| formula | system | functional | remark | result |
|---|---|---|---|---|
| amorphous phase of LaAlO3 | reaction La-O + HF → La-F + H-O of one molecule with one La-O bond, at one 2.53 Å bond picked for a low transition state, with the attacked La bonded to 6 O, and the leaving O to 1 Al and 3 La at angles of 96°, 98° and 174° to the bond, in the product | r2SCAN+rVV10 | a learned potential made the glass; other bonds change too; the molecule falls apart with no barrier; the attacked bond doesn't fully break | Bader charge of the attacked La 2.16 e; Bader charge of the leaving O -1.47 e; Bader charge of the molecule's F -0.83 e; Bader charge of the transferred H 0.65 e |
| amorphous phase of La2Si2O7 | reaction La-O + HF → La-F + H-O of one molecule with one La-O bond, at one 2.46 Å bond picked as typical, with the attacked La bonded to 6 O, and the leaving O to 1 Si and 2 La at angles of 120° and 132° to the bond, before the molecule comes | r2SCAN+rVV10 | a learned potential made the glass | Bader charge of the attacked La 2.26 e; Bader charge of the leaving O -1.54 e |